First-principles data

We ran r²SCAN on the (100) surface of HfNi2Si2 (I4/mmm) (7.4 Å film) and found that its density of states within about 0.2 eV of the Fermi energy is 0.769 states/eV per atom. We ran r2SCAN-L on Pt4NiCuAl9 (P1) and found that its density of states within about 0.4 eV of the Fermi energy is 0.469 states/eV per atom. We ran r2SCAN+rVV10 on a neutral Sn vacancy (next to 1 Ag, 2 Au and 3 Ni) in Ni2AuAgSn4 (C2/m) (32-atom cell) and found that its density of states within about 0.4 eV of the Fermi energy is 0.479 states/eV per atom. We ran r2SCAN+rVV10 on Ti3RhCo8 (P2/m) (remark: doubtful) and found that its net spin moment is 0.71 Bohr magnetons per atom.